Computed values

1. cesium sodium plutonium chloride (CsNaPuCl6) (P-31c): r2SCAN+U minimum Pu–Cl interatomic distance 2.61 Å, minimum Na–Cl interatomic distance 2.80 Å, minimum Cs–Cl interatomic distance 3.50 Å
2. hafnium copper gallium carbide (Hf4CuGaC2) (P-6m2): r2SCAN minimum Hf–C interatomic distance 2.25 Å, minimum Hf–Cu interatomic distance 2.77 Å, minimum Hf–Ga interatomic distance 2.92 Å
3. CsPd2S3 (R-3m): r2SCAN+rVV10 minimum Pd–S interatomic distance 2.34 Å, minimum Cs–Pd interatomic distance 3.55 Å
4. Zr-Pt-Ag-In compound ZrPtAgIn (F-43m): r2SCAN minimum Pt–In interatomic distance 2.89 Å, minimum Zr–Ag interatomic distance 2.89 Å, minimum Zr–Pt interatomic distance 2.89 Å